Crystal & Space group & Theory & Result \\
\hline
V3Se4S2 & P-6m2 & r²SCAN+rVV10 & V–S nearest-neighbor distance 2.39 Å; V–Se nearest-neighbor distance 2.48 Å \\
monoclinic Bi2MgAlO6 & P21/c, No. 14 & DFT (r2SCAN) & absolute value of eQV_zz/h at the magnesium nucleus 1.62 MHz; position of the highest-frequency peak in the magnesium NQR spectrum 0.431 MHz; principal component of the electric field gradient at the aluminum site 0.30 ×10²¹ V/m²; asymmetry parameter of the electric field gradient at Al 0.19; absolute value of eQV_zz/h at the aluminum nucleus 1.07 MHz; position of the highest-frequency peak in the aluminum NQR spectrum 0.320 MHz \\
monoclinic Ba2Pd6SnSb & C2/m, No. 12 & DFT (r2SCAN) & mean Bader basin volume V_Bader of Ba 27.5 Å³; mean Bader basin volume V_Bader of Pd 22.8 Å³; mean Bader basin volume V_Bader of Sn 22.9 Å³; mean Bader basin volume V_Bader of Sb 25.7 Å³ \\
tetragonal ZrNb2Al & P4/mmm, No. 123 & DFT (r2SCAN) & heat of formation -0.20 eV atom⁻¹ \\
C4H4O4 & Pc & r²SCAN+rVV10 shifted to the HSE06 gap & RI (long-wavelength limit) 1.69; electronic contribution to the dielectric constant 2.86; real part of the complex refractive index at 589 nm 1.72; double refraction at long wavelengths 0.483; Δn(589 nm) 0.536; V_d 28 \\
tetragonal CaZr2Pt2 & I4/mmm, No. 139 & DFT (r2SCAN) & principal component of the electric field gradient at the calcium site 1.38 ×10²¹ V/m²; asymmetry parameter of the electric field gradient at Ca 0.00; absolute value of eQV_zz/h at the calcium nucleus 1.36 MHz; position of the highest-frequency peak in the calcium NQR spectrum 0.292 MHz; principal component of the electric field gradient at the zirconium site 8.66 ×10²¹ V/m²; asymmetry parameter of the electric field gradient at Zr 0.00 \\
orthorhombic YPd2Sn4 & Pnma, No. 62 & DFT (r2SCAN) & cell volume per atom 22.3 Å3/atom \\
orthorhombic W2Ir5Pt & Amm2, No. 38 & DFT (r2SCAN) & mean Bader basin volume V_Bader of W 12.1 Å³; mean Bader basin volume V_Bader of Ir 15.4 Å³; mean Bader basin volume V_Bader of Pt 15.5 Å³ \\